Relaxed structures from a DFT study of the aqueous cleavage of the Si-O bond of Si(OH)3-OSiH3 (a cluster model of SiO2) by H3PO4; 6 further explicit waters

They can include metastable forms and fragments. Learned potentials proposed many of the starting structures.

The reactants' complex (21 H, 14 O, 1 P and 2 Si atoms, singlet), relaxed in B3LYP-D4 in a continuum of water:
38
pbc="F F F"
O -0.228 -2.62 -1.305
Si 0.499 -1.191 -1.669
O -0.556 -0.065 -2.199
O 1.2 -0.75 -0.262
O 1.591 -1.4 -2.844
Si 2.332 -0.847 -4.21
O -2.125 -1.677 2.526
P -0.986 -0.603 2.567
O -0.856 -0.346 4.101
O 0.358 -1.294 2.129
O -1.276 0.617 1.75
O 0.572 2.575 2.047
O 2.064 1.697 -0.123
O -2.634 -2.507 0.116
O 0.737 1.613 4.627
O -2.633 0.253 -0.605
O 0.683 2.448 -2.41
H -0.397 -3.247 -2.026
H -1.371 0.102 -1.63
H 1.564 0.198 -0.191
H 2.818 -2.02 -4.971
H 3.475 0.017 -3.83
H 1.37 -0.072 -5.028
H -2.342 -2.038 1.6
H -0.234 0.429 4.355
H 0.668 -1.101 1.185
H 0.194 3.462 1.947
H -0.175 1.944 1.88
H 1.647 2.089 -0.927
H 1.582 2.095 0.64
H -1.791 -2.666 -0.368
H -3.165 -3.311 0.016
H 0.366 2.243 5.264
H 0.75 2.09 3.76
H -2.184 0.474 0.247
H -2.908 -0.676 -0.472
H 0.189 1.6 -2.456
H 1.201 2.483 -3.229

The products' complex (21 H, 14 O, 1 P and 2 Si atoms, singlet), relaxed in B3LYP-D4 in a continuum of water:
38
pbc="F F F"
O -0.983 -1.031 2.208
Si 0.367 -1.537 1.429
O 1.622 -1.791 2.426
O 0.056 -2.922 0.65
O 0.256 -0.558 -2.896
Si 1.562 -1.267 -3.637
O 3.035 0.61 -0.035
P 1.481 0.99 0.033
O 1.339 1.898 1.22
O 1.004 1.476 -1.31
O 0.737 -0.385 0.301
O -1.451 -2.195 -1.506
O -2.739 1.646 0.389
O 2.338 0.6 3.48
O -3.077 -0.878 0.289
O -1.066 1.694 2.38
O -1.459 2.483 -1.641
H -1.05 -0.066 2.423
H 1.963 -0.984 2.899
H -0.503 -2.825 -0.163
H 1.146 -2.639 -4.006
H 1.959 -0.519 -4.856
H 2.718 -1.311 -2.704
H 3.283 0.055 -0.796
H -2.898 0.629 0.273
H 0.465 0.233 -2.326
H -0.873 -1.598 -2.043
H -1.835 -2.828 -2.132
H -0.523 2.168 -1.522
H -2.118 1.74 1.187
H 2.065 1.184 2.733
H 3.296 0.724 3.561
H -2.517 -1.086 1.068
H -2.598 -1.311 -0.459
H -0.162 1.904 2.018
H -1.199 2.246 3.166
H -2.228 1.999 -0.44
H -1.412 3.451 -1.661

An intermediate (21 H, 14 O, 1 P and 2 Si atoms, singlet), relaxed in B3LYP-D4 in a continuum of water:
38
pbc="F F F"
O -1.37 0.634 0.36
Si -0.203 1.519 1.182
O 1.119 2.156 0.349
O -0.249 1.605 2.866
O -1.11 2.991 1.001
Si -2.565 3.376 0.377
O 0.815 -2.09 2.799
P 0.764 -1.509 1.343
O 2.088 -2.092 0.739
O -0.471 -1.97 0.6
O 0.852 0.018 1.398
O 2.747 -1.383 -1.663
O -0.358 -0.541 4.483
O 1.168 -3.048 -3.092
O 1.597 0.951 -2.09
O -1.156 0.362 -2.341
O -0.909 -2.181 -1.892
H -1.261 -0.34 0.401
H 0.953 3.076 0.095
H -0.759 2.369 3.174
H -2.657 3.069 -1.076
H -2.77 4.838 0.549
H -3.682 2.674 1.067
H 0.32 -1.526 3.497
H 2.336 -1.802 -0.204
H 1.354 -3.975 -2.877
H 3.704 -1.3 -1.794
H 2.351 -0.476 -1.846
H -0.366 0.288 3.933
H -1.29 -0.77 4.62
H 1.867 -2.519 -2.628
H -0.086 -2.56 -2.39
H 1.503 1.384 -1.208
H 0.67 0.772 -2.356
H -1.863 0.719 -2.901
H -1.359 0.637 -1.412
H -1.038 -1.213 -2.176
H -0.687 -2.143 -0.887

An intermediate (21 H, 14 O, 1 P and 2 Si atoms, singlet), relaxed in B3LYP-D4 in a continuum of water:
38
pbc="F F F"
O 1.463 0.217 0.468
Si 0.273 1.224 -0.117
O -1.339 0.776 -0.032
O 0.645 2.779 -0.543
O 0.085 1.876 1.623
Si 0.167 3.484 2.137
O -0.707 -1.555 -2.379
P 0.661 -0.784 -2.4
O 0.996 -0.579 -3.914
O 1.763 -1.511 -1.696
O 0.426 0.633 -1.8
O 1.63 -1.438 2.591
O 1.284 -3.291 0.423
O -1.319 -2.83 -0.248
O -0.453 0.158 3.337
O -0.589 0.94 -5.298
O -2.295 -1.055 1.714
H 1.678 -0.76 1.871
H -1.683 0.41 -0.861
H 0.835 2.928 -1.48
H -0.852 4.296 1.444
H 1.525 4.022 1.931
H -0.137 3.413 3.584
H 1.82 -0.409 -0.198
H 0.358 0.009 -4.441
H 1.539 -2.704 -0.324
H 2.488 -1.407 3.043
H 0.306 -0.474 3.281
H 1.46 -2.757 1.226
H -0.422 -3.074 0.097
H -1.72 -2.269 0.454
H -0.966 -2.036 -1.5
H -1.209 -0.337 2.935
H -0.146 1.14 2.372
H -1.453 0.519 -5.443
H -0.791 1.759 -4.817
H -3.251 -1 1.862
H -2.07 -0.313 1.099

The products' complex (21 H, 14 O, 1 P and 2 Si atoms, singlet), relaxed in B3LYP-D4 in a continuum of water:
38
pbc="F F F"
O 0.616 1.62 -0.062
Si -0.826 1.157 -0.617
O -1.804 0.909 0.681
O -1.516 2.211 -1.626
O 0.967 1.923 2.536
Si -0.088 2.876 3.391
O 1.647 -1.294 -1.21
P 0.274 -1.501 -1.743
O -0.467 -2.76 -1.212
O 0.195 -1.712 -3.294
O -0.659 -0.262 -1.453
O 2.322 -2.114 1.281
O -0.204 -3.231 1.251
O -1.435 1.833 -4.241
O 1.216 -0.563 3.284
O 0.912 0.388 -4.699
O -1.391 -1.123 2.541
H 3.182 -2.559 1.283
H -2.764 0.941 0.547
H -1.492 2.059 -2.616
H -1.216 2.069 3.918
H -0.591 3.907 2.455
H 0.602 3.535 4.529
H 0.767 1.745 0.916
H -0.376 -2.959 -0.187
H 0.503 -0.93 -3.85
H 2.171 -1.794 0.355
H 1.706 -1.076 2.601
H 0.741 -2.984 1.389
H -0.71 -2.535 1.737
H -0.616 1.331 -4.455
H -2.162 1.263 -4.532
H 0.275 -0.818 3.145
H 1.124 0.973 2.85
H 1.69 0.83 -4.32
H 1.143 0.21 -5.625
H -1.584 -0.389 1.914
H -2.153 -1.176 3.138
